DFT results

1. alpha-cristobalite SiO2 (101) surface carrying 4.9 × 10¹⁴ single silanols/cm², band of the antisymmetric deformation of CH3 bonded to N (2 modes per cell) at the reacting site after the step O-HfCl3* + MeNH2 → O-HfCl2(NHMe)* + HCl (earlier: HfCl4 binds at O-H and loses Cl as HCl), 1.6 nm² cell: GGA-PBEsol (remark: not checked against measurements; another conformer than in r2SCAN+rVV10; the product may have lower forms) integrated IR absorption intensity per cell, polarised along the surface normal 7.2 km/mol